EAM (force field) run on CoNiPt (space group P3m1), +3% biaxial strain in the (11-20) plane, other dimensions held finished: energy difference ΔE with respect to the unstrained lattice = 26.50 meV per atom, mean biaxial stress (tension positive) = 10.90 GPa
PBEsol run on Ga4AlInN6 (space group Cmmm), -1.6% uniaxial strain along [001] finished: energy difference ΔE with respect to the unstrained lattice = 2.025 meV per atom, stress along the uniaxial loading direction (positive for tension) = -4.196 GPa